{"compound": "LaCu2InO5", "space_group": "I4/mcm", "method": "DFT (r2SCAN)", "average volume per atom [Å³ per atom]": 11.8}